Within DFT-r2SCAN, antimony diffusing by the vacancy mechanism in Hf (hafnium metal) in P63/mmc (substitutional on the Hf site, paired with V_Hf) (remark: not checked against measurements) is found to have an in-plane migration barrier, (001) plane of 1.04 eV, an upper limit on the migration energy for diffusion in all three dimensions of 1.30 eV, a maximum saddle-point energy of the dopant-moving jumps, with the lowest dopant–vacancy pair as zero of 0.95 eV and an impurity–vacancy binding energy (positive if attractive) of 0.31 eV.
Within rev-vdW-DF2, the band of the symmetric N-H stretch of hydrogen-bonded NH2 bonded to Si (one mode per cell) at the reacting site after the step N-H* + SiMe3(NMe2) → N-SiMe3* + HNMe2 on (10-10) surface of β-Si3N4 bearing 4.5 NH2 and 4.5 NH per square nanometer (1.3 nm² supercell) (remark: not checked against measurements; the product may have lower forms) is found to have an IR band intensity per simulation cell (electric field along the surface normal) of 3.1 km/mol.
Within DFT-PBEsol, gadolinium-doped HfO2, antipolar orthorhombic phase (Pbca), 6.25% of cation sites doped, 1.56% of oxygen sites vacant as compensation (on a (001) polar-phase template at +2% epitaxial strain, in its own energetically favored orientation, one Hf30Gd2O63 quasirandom configuration) (remark: not checked against measurements) is found to have a pseudocubic short-axis length of 4.950 Å, an intermediate-length cell edge in the pseudocubic setting of 5.137 Å and a longest pseudocubic lattice constant of 5.352 Å.
A copper substitutional on carbon in zinc-blende carborundum (charge state +2, 1 unpaired electron, free-carrier scattering neglected, defect concentration 1 × 10²⁰ cm⁻³) was studied in r2SCAN + T-matrix and Boltzmann transport (remark: this method missed its lab check on dopants that give free carriers; the defect's scattering is probably a little low; leaves out scattering by the defect's spin or reorientation; rough, as its electronic state depends on the k-points), where its average inverse phonon lifetime due to defects at 2 THz equals 6.7 ns⁻¹, its average inverse phonon lifetime due to defects at 3 THz equals 240 ns⁻¹, its average inverse phonon lifetime due to defects at 4 THz equals 270 ns⁻¹, its average inverse phonon lifetime due to defects at 6 THz equals 190 ns⁻¹, its average inverse phonon lifetime due to defects at 8 THz equals 170 ns⁻¹ and its average inverse phonon lifetime due to defects at 12 THz equals 150 ns⁻¹.
Within DFT-r2SCAN, an In atom (bonded to 4 O; 3.43 Å from the defect) at an O vacancy holding one H (charge -1; as H on metal; the missing O was bonded to 4 In; nearest metals In at 2.0 Å, In at 2.2 Å, In at 2.4 Å, In at 2.6 Å and Ga at 3.4 Å) in amorphous oxide of In and Ga in the atomic ratio 2:1 (remark: not checked against measurements; a learned potential made the glass; it may ionize in a larger cell; metals trap two of the electrons, and in HSE06 such forms are almost never as stable as charge +1; includes a lasting rearrangement of the glass; without the cell's charged background, about 0.2 eV higher per unit of positive charge; with the core hole its sign may differ) is found to have an initial-state indium 1s core-electron binding energy minus its mean value in the film without defects of 0.19 eV and an initial-state In 1s core-level shift (CLS) from the same atom's binding energy in the pristine structure of 0.03 eV.
Within DFT-PBEsol, the [001]-oriented step edge on the (110) face of Rh (elemental rhodium) in Fm-3m (stepped (320) face without reconstruction, monolayer steps, 6.7 Å terrace width, mean of the 11-coordinate Rh atoms counting bonds up to 3.20 Å) is found to have an atomic shift from the bulk-truncated position perpendicular to the vicinal plane (positive toward the vacuum) of 0.03 Å, an average bond length change relative to bulk of -0.6 % and a centroid of the occupied d-projected DOS with respect to E_F of -2.99 eV.
Within ωB97X-D3(BJ), the gas-phase protolysis RhF6 + CH3OH → Rh(CH3O)F5 + HF (remark: spin-contaminated; a ground state's spin is unsure) is found to have a Rh-O distance (new bond, first product) of 2.04 Å, a Mayer bond order of the new Rh-O bond in the first product of 0.51 and a Hirshfeld charge q(Rh) in the first product of 0.89 e.
the reaction MoCp(CO)2(NO)* → MoCp(CO)(NO)* + CO* on Mo(110) precovered with 9.1 CO per nm² (1.75 nm² cell) was studied in harmonic transition-state theory on r2SCAN+rVV10//rev-vdW-DF2 (remark: the same calculation in rev-vdW-DF2 missed its lab check on clean surfaces' barriers; the barrier may be too high, as the path starts above the reactants' lowest state; any barrier to entering the layer is left out; may be too fast, as any rise to the separated fragments isn't counted), where its log10(s_r) at 300 °C, with s_r the reactive sticking coefficient without blocking by the layer equals 0.0.
The V_C–B complex in ZrC (zirconium(IV) carbide) in Fm-3m (B adjacent to 6 Zr, counting the cost of creating the vacancy, α-rhombohedral boron as B source, pure C as sink for the removed atom) was studied in PBEsol on rescaled r2SCAN geometries (remark: not checked against measurements), where its solution energy without ZPE correction equals 1.05 eV.
Within rev-vdW-DF2, the reaction SiH4* + F* → SiH3* + HF* on Si-terminated tetragonal WSi2(112) precovered with 16.9 F per nm² (1.24 nm² cell) (remark: this method missed its lab check on clean surfaces' barriers; the layer has a lower arrangement that the search missed; the surface itself rearranges; the layer rearranges into a higher form than its reference, and a lower one may exist; may include a further rebuilding of the surface) is found to have a change in apparent activation energy relative to the clean surface, both measured from the gas phase of 1.59 eV.
A gold substitutional on gallium in CuAu-type InGaAs2 (spin-polarized, total moment 0 μB at charge state 0 and 1 μB at charge state -1) was studied in HISS + one-dimensional multiphonon theory with HSE06 coupling (remark: the spin is unsure; from an extrapolated curve; other routes probably dominate; depends on where the coupling is taken; such values missed their lab check badly, and real capture can be far faster), where its hole trapping cross-section at room temperature, direct multiphonon mechanism, trap charge -1 before capture equals 8.9e-20 cm².
solid Ga(iPr-guan)3 (molecular crystal, space group P-1, 2 formula units per primitive cell, hypothetical packing copied from the In analogue) was studied in rev-vdW-DF2 (remark: this method missed its lab check on differences between like compounds; this functional's sublimation energies depend on the pseudopotentials), where its enthalpy change on sublimation at 298 K equals 147.1 kJ mol⁻¹.
Within DFT-r2SCAN, V_O near the SiO2/Si(001) interface, model 2 (1.4 Å into the Si from interface 1, total charge 0, reaction: Si-Si + HCl → Si-Cl + H-Si) (remark: one path at one site in one model; may include a change elsewhere in the stack; not checked against measurements) is found to have a relative energy of the initial state (zero: separated neutral site and HCl gas molecule) of -0.07 eV, an apparent reaction barrier measured from the isolated neutral site and gaseous HCl of 1.27 eV and a final-state energy on the reaction path, measured from the unreacted neutral site and isolated HCl of -0.09 eV.
A C atom (in a molecule with no bond to the surface; bonded to H, 2 C and Ru; one of 8 alike) of intact adsorbed Ru(EtCp)2 on clean MgO(100) slab (surface coverage 0.71 nm⁻²) was studied in HSE06 ΔSCF on r2SCAN+rVV10 geometries (remark: not checked against measurements), where its core-level C 1s binding-energy shift (relative to C bonded to H, 2 C and Ru in gaseous Ru(EtCp)2, a mean over 8 such atoms) equals -0.64 eV.
Within DD-PBE0 on HSE06 geometries, a selenium substitutional on silicon in zinc-blende SiGe in F-43m (an ordered alloy, charge +1, spin 1/2, about Td symmetry, nucleus: Ge with 4 Si at 2.40 Å, 7.69 Å from the atom with the most spin, mean of 12 alike) (remark: the isotropic part lacks core polarization) is found to have an isotropic ⁷³Ge hyperfine constant of -1.83 MHz and an anisotropic ⁷³Ge hyperfine coupling constant b (A∥ = a + 2b) of -0.10 MHz.
Within r2SCAN+rVV10, a single W adatom on monolayer h-BN under 1.5% of biaxial tension (remark: this method missed its lab check on barriers; the search for paths was incomplete; functionals disagree on its spin) is found to have a minimum activation energy for surface diffusion by hopping of 0.013 eV.
Within harmonic transition-state theory on RPBE//rev-vdW-DF2, the reaction MoCl4* + SiH3* → MoCl3* + SiH3Cl* on Mo/Si-terminated tetragonal MoSi2(110) is found to have a common logarithm of the rate constant of the forward reaction in s⁻¹ per site, at 200 °C and unit coverages of 4.8, a common logarithm of the rate constant of the forward reaction in s⁻¹ per site, at 300 °C and unit coverages of 6.3, a common logarithm of the rate constant of the forward reaction in s⁻¹ per site, at 400 °C and unit coverages of 7.4 and a log10(k_rev/s⁻¹) at 300 °C, per site at unit coverages of 8.9.
Within DFT-HSE06, a cobalt substitutional on lanthanum in hexagonal lanthanum sesquioxide in P-3m1 (charge -1, spin 3/2, about C3v symmetry, nucleus: La with 7 O at 2.37 to 2.84 Å, 3.92 Å from the atom with the most spin, mean of 6 alike) (remark: hardly checked against measurements for such a metal; the isotropic part lacks core polarization) is found to have an A_iso(¹³⁹La) of 2.20 MHz and an anisotropic ¹³⁹La hyperfine coupling constant b (A∥ = a + 2b) of 0.31 MHz.
Within DFT-HSE06, a calcium substitutional on hafnium in 1T-hafnium(IV) sulfide in P-3m1 (μ_i = μ_i(pure element) for every species) (remark: not converged with the cell's size; a hybrid suits this metal reservoir poorly; not checked against measurements) is found to have a formation energy at the VBM for charge state -1 of 4.03 eV.
Within binary-encounter-Bethe (BEB) theory on G0W0 levels//ωB97X-D3(BJ), gaseous NbS (name: niobium monosulfide) (remark: not checked against measurements) is found to have a maximum total electron-impact ionization cross section of 11.6 Å² and an electron kinetic energy at the ionisation cross-section peak (E_peak) of 54 eV.
Within DFT-r2SCAN, Cl migration by the interstitial mechanism in RuO2 in P42/mnm (at rest Cl takes a site of O and pushes that atom out, at the highest saddle for diffusion along [001], Cl next to 5 O and 3 Ru, host O displaced off the lattice sites) (remark: run without spin, though r2SCAN would give the crystal moments; rough, from a coarse k-mesh) is found to have an Ω_rel of 9.6 Å^3.
Within DFT-r2SCAN, an O atom (neighbours Ga at 1.77 Å (which has 4 O), Ga at 1.91 Å (4 O), Zn at 2.07 Å (4 O); 2.45 Å from the defect) at interstitial H (charge -1; as H on metal; nearest metals Zn at 1.7 Å, Ga at 1.7 Å, Zn at 2.5 Å, Zn at 2.9 Å and Zn at 3.1 Å) in amorphous indium gallium zinc oxide with an atomic ratio of In:Ga:Zn = 1:3:6 (remark: not checked against measurements; a learned potential made the glass; usually not the lowest form at this charge; without the cell's charged background, about 0.2 eV higher per unit of positive charge; with the core hole its sign may differ) is found to have an initial-state oxygen 1s core-electron binding energy minus its mean value in the film without defects of -0.50 eV and an initial-state O 1s core-level shift (CLS) from the same atom's binding energy in the pristine structure of -1.10 eV.
Within PBE0-D3(BJ)/SMD//B3LYP-D4, the aqueous cleavage of the Si-O bond of Si(OH)F2-OSiH3 (a cluster model of SiO2) by OH⁻ (6 further explicit waters, etchant at 1 mol/L, associative path) (remark: this method missed its lab check; the change with temperature is unreliable) is found to have a log10 of the reaction rate per bond in 1/s from the Eyring equation at 80 °C with 1 M etchant of 4.7.
Within RPBE//r2SCAN+rVV10, the reaction NH3 → NH2* + H* (dissociative adsorption) on bare anatase TiO2(101) (1.16 nm² cell) (remark: not checked against measurements) is found to have an energy of adsorption of the unreacted species (exothermic taken as negative) of -0.68 eV, an E(product) − E(separated reactants) of 0.50 eV and a ΔE_r (separated reactants → product) at the best site found of 0.45 eV.